Simulation summary

r2SCAN on HSE06 geometries predicts that a substitutional manganese impurity at the silicon site ($\mathrm{Mn_{Si}}$) in β-silicon nitride (charge -1, spin 2, about Cs symmetry, nucleus: N with 2 Si at 1.67 Å and 1 Mn at 1.93 Å, 1.93 Å from the atom with the most spin, mean of 2 alike) (remark: in a test radical the isotropic part was over 25% off the all-electron value) has an isotropic hyperfine parameter A$_{iso}$ of ¹⁴N of 3.02 MHz and an axial part b of the ¹⁴N hyperfine interaction (A∥ = a$_{iso}$ + 2b) of 0.83 MHz.

PBEsol on HSE06 geometries gives antisite gallium on the nitrogen sublattice ($\mathrm{Ga_{N}}$) in wurtzite gallium nitride (P6$_{3}$mc) (charge -1, spin 1/2, about Cs symmetry, nucleus: N with 4 Ga at 1.91 to 1.98 Å, 3.27 Å from the atom with the most spin) an isotropic hyperfine parameter A$_{iso}$ of ¹⁴N of 9.62 MHz, an axial part b of the ¹⁴N hyperfine interaction (A∥ = a$_{iso}$ + 2b) of 1.65 MHz, a ¹⁴N nuclear quadrupole coupling constant of -0.69 MHz and a net spin within the atom's Voronoi cell of 0.037 electrons.

DD-PBE0 on HSE06 geometries gives an aluminum–nitrogen divacancy ($\mathrm{Va_{Al}}$–$\mathrm{Va_{N}}$) in wurtzite aluminum nitride (P6$_{3}$mc) (charge +3, spin 3/2, about Cs symmetry, nucleus: N with 3 Al at 1.88 to 1.90 Å, with the most spin, mean of 3 alike) (remark: a state with opposed spins is lower; the ground state is unsure) an isotropic hyperfine parameter A$_{iso}$ of ¹⁴N of 8.44 MHz, an axial part b of the ¹⁴N hyperfine interaction (A∥ = a$_{iso}$ + 2b) of 12.6 MHz, a ¹⁴N nuclear quadrupole coupling constant of 5.80 MHz and a net spin within the atom's Voronoi cell of 0.855 electrons.